Calculated properties

crystal	space group	method	D(E$_F$) [per eV per atom]
Ta3WTe2S6	Imm2	r²SCAN+rVV10	0.52
SrOs2P2	I4/mmm	r2SCAN	0.35
Mg2Pd3Ag	Cmmm	r2SCAN	0.24
BaAu$_4$Sn$_6$	P-6m2, no. 187	r2SCAN	0.36
V3Mn4Al	Pmmm	r2SCAN	0.35
beta-NbPd$_3$	-	r2SCAN	0.40
Au8Ga2Sn	C2/m	r2SCAN	0.35
Y$_4$PSeS$_2$	P2/m, no. 10	r2SCAN	0.36
ordered Ba$_{1.5}$Ca$_{0.5}$Pt	C2/m, no. 12	r²SCAN+rVV10	0.43
Tl2URu3O12	P1	r2SCAN	0.16
Ca$_4$Ag$_2$ZnIn	R-3m, no. 166	r2SCAN	0.49
BaSr2CaAu	P4/mmm	r2SCAN	0.88
Y$_6$PtAs$_2$S$_3$	C2/m, no. 12	r2SCAN	0.50
LaYbS3	Cmcm	r2SCAN	0.16
AgAl	R-3m, no. 166	r2SCAN	0.25
CaYMgGa	F-43m, no. 216	r2SCAN	0.40